Computed values

Ge2MgSb7Te14 in Cm, long dopant–dopant distance | HSE06 (remark: doubtful: the cells may differ in a second way, such as a distortion that only some of them made, so their differences needn't come from the stated change) | theoretical largest eigenvalue gap in the neighborhood of the Fermi level: 0.621 eV
NbMnPt14 in P4/mmm | r2SCAN+rVV10 | DOS within ~0.4 eV of EF: 0.971 states/eV per atom | spin polarization near EF: 5.94 % | largest on-site spin moment: 4.148 μ_B
Cs2HfCl4Br2(100) in C2/m, film 19.1 angstroms in thickness | HISS+SOC | theoretical Eg: 5.53 eV
SrZnGa2Sn in Imm2 | PET-OMat-S (machine-learned potential) | lowest zone-center optical phonon frequency (negative if imaginary): 36.50 cm⁻¹
ZrSnO4 in Pmma | HSE06 | formation enthalpy: -2.61 eV atom⁻¹
Sc6FeTe2 in P-62m | PBEsol+DMFT | largest long-lived d-shell local moment in the paramagnetic state: 0.310 μ_B | maximum short-time (τ = 0) d-shell moment: 1.810 μ_B
Zr8Sn, (110) slab, thickness ≈ 14 Å, indexed as {100} in the underlying cubic cell, Ti substituted for the outermost Zr | HSE06 | theoretical Eg: 0.00 eV
Bi3TeSe3 in P21/m, (010) surface, 10.1 Å film | r2SCAN+SOC (remark: doubtful: it includes the strain energy of another functional's geometry) | γ_surf: 0.22 J/m^2